DFT results

Q: What does r2SCAN with the gap of HSE06, with independent particles give for CaHoFe2O6 (Pmn21)?
A: The film k at 248 nm is 1.18 and the optical constant n of the film at a wavelength of 248 nm is 1.57.

Task: estimate the r2SCAN+rVV10 result for EuGe2-type calcium disilicide(101̄1) surface.
Answer: surface energy per unit area 0.9 J m-2

Task: estimate the HSE06 result for YSc(BO₃)₂ (R3̄, rhombohedral).
Answer: lattice thermal conductivity κa at 300 K (Boltzmann transport, HSE06 hybrid functional) 10.14 W/m·K, lattice thermal conductivity κb at 300 K from HSE06 BTE calculations 10.14 W/m·K, component of the lattice thermal conductivity tensor along c at 300 K (DFT-HSE06, BTE) 8.47 W/m·K, phonon mean free path at which the normalized cumulative κL reaches 0.5 (BTE with HSE06, T = 300 K) 37.9 nm, average lattice thermal conductivity without isotope scattering at 300 K from the Boltzmann transport equation using HSE06 9.71 W/m·K and relative contribution of four-phonon processes to the scattering of heat-carrying modes at 300 K, from the Boltzmann transport equation with HSE06 4.4 %

Q: What does optB86b-vdW give for CaAg₂(CO₃)₂ (P1̄, triclinic)?
A: The mass density is 4.51 g cm⁻³ and the decomposition energy (negative if stable) is 29 meV/atom.

Q: What does r2SCAN give for MgTi₄C₃ (R3̄m, rhombohedral)?
A: The mass density is 4.09 g cm⁻³, the decomposition energy (negative if stable) is 38 meV/atom, the cohesive energy per atom is 6.20 eV atom⁻¹ and the electronic density of states at the Fermi level N(EF) is 0.39 per eV per atom.

Task: estimate the HSE06 result for CaZn(CO₃)₂ (R3̄, rhombohedral).
Answer: computed min. direct gap 7.05 eV

Q: What does r2SCAN give for Mg₆Cu₁₆Si₇ (Fm3̄m, cubic)?
A: The shear modulus of elasticity is 66 GPa and the elastic modulus is 167 GPa.

Task: estimate the r2SCAN result for Y₂W₂O₇ (R3m, rhombohedral) (remark: without scattering by electrons or spins).
Answer: aa component of the lattice thermal conductivity tensor at 300 K (BTE with r2SCAN force constants) 1.53 W/m·K, lattice thermal conductivity along the b axis at 300 K (BTE, r2SCAN) 1.53 W/m·K, r2SCAN BTE lattice thermal conductivity along c at 300 K 1.11 W/m·K, directionally averaged lattice thermal conductivity κl at 300 K for a monoisotopic composition (Peierls–Boltzmann equation, r2SCAN) 1.39 W/m·K and largest principal value of the r2SCAN BTE lattice thermal conductivity tensor at 300 K 1.53 W/m·K

Task: estimate the HSE06 result for BaGa(BO₃)F₂ (P6̄2c, hexagonal).
Answer: computed min. direct gap 7.49 eV

Q: What does r2SCAN give for MgCd₃S₄(310) surface (P4̄3m, cubic) (remark: perhaps lowered by a distortion)?
A: The surface energy per unit area is 0.7 J m-2.

Q: What does Boltzmann equation in the hybrid HSE06 give for Nb₃N₂ (Immm, orthorhombic) (temperature: 60) (remark: without scattering by electrons; metallic, and in good metals electrons carry most of the heat; the lattice part leaves out scattering by electrons, so may be too high)?
A: The HSE06-BTE ⟨κl⟩ at 60 K is 184.99 W/m·K, the lattice thermal conductivity along the least conductive direction at 60 K (BTE, HSE06) is 156.69 W/m·K and the lattice thermal conductivity anisotropy ratio κ_max/κ_min at 60 K (BTE, HSE06) is 1.31.

Task: estimate the r2SCAN result for double perovskite Ba₂DyReO₆.
Answer: volume 15 Å^3/atom

Q: What does r2SCAN give for iron tetraboride (FeB₄) (Pnnm, orthorhombic)?
A: The intermediate-to-maximum principal plasma frequency ratio is 0.94, the solar absorptivity of a planar surface is 58 %, the visible light transmission (VLT) at 10 nm film thickness is 41 %, the plasmonic quality factor −ε1/ε2 at 633 nm is 0.00, the reflectivity at 633 nm is 30 % and the difference in reflectivity between polarization directions at a wavelength of 633 nm is 14 points.

Task: estimate the r2SCAN result for Zr₄NiGe (I422, tetragonal).
Answer: formation energy from the elements -0.5 eV atom⁻¹

Task: estimate the r2SCAN result for BiMoO₄ (P2₁/c, monoclinic).
Answer: net magnetization 0.2 Bohr magnetons per atom

Q: What does Meep, on r2SCAN give for ZrMn₄Al₈ (I4/mmm, tetragonal)?
A: The contrast of the reticle's dense line/space pattern is 91.9 % and the mask-induced best-focus difference between two pitches is 9.2 nm.

Q: What does r2SCAN give for BaPd2O4 (I41/a)?
A: The bulk modulus B0 is 98 GPa.

Q: What does r2SCAN+D4 give for the (010) surface of ScGeTe4 (Cmc21)?
A: The workfunction is 5.1 eV.

Task: estimate the optB86b-vdW result for AgCu2SbS4 (Pmn21).
Answer: mass density 4.81 g cm⁻³ and decomposition energy (negative if stable) 43 meV/atom

Task: estimate the PBEsol result for BaAuSb (P6₃/mmc, hexagonal).
Answer: shear modulus of elasticity 29 GPa and elastic modulus 73 GPa

Task: estimate the r2SCAN result for SrGa₂Sb₂O₇ (R32, rhombohedral).
Answer: computed band gap 3.6 eV

Task: estimate the Boltzmann equation in r2SCAN, with Te's mass set to 31 result for stannite Cu₂ZnSiTe₄ (temperature: 300, grain: 20, mass of: Te, mass: 31.0).
Answer: share of κ_lat due to interband phonon tunnelling at 300 K (r2SCAN, Boltzmann equation, mass substitution on one element) 1.12 %, relative weight of four-phonon processes in the scattering of heat-conducting phonons at 300 K after changing the mass of one atomic species (r2SCAN Boltzmann transport) 17.8 %, mean free path above which phonons carry half of the heat at 300 K (Boltzmann transport equation, r²SCAN, altered mass for one element) 233.9 nm, κL along a at 300 K (BTE, r2SCAN, one element's mass modified) 10.78 W/m·K, b-axis lattice thermal conductivity at 300 K (BTE, r2SCAN) with the atomic mass of one element changed 10.78 W/m·K and c-axis lattice thermal conductivity at 300 K from the Boltzmann transport equation in r2SCAN with the atomic mass of one element altered 8.81 W/m·K

Q: What does HSE06 give for Tl₂MgCl₄ (I4/mmm, tetragonal)?
A: The computed band gap is 4.8 eV.

Q: What does r2SCAN+rVV10 give for NdNiBr (P3̄m1, trigonal)?
A: The formation energy from the elements is -1.2 eV atom⁻¹.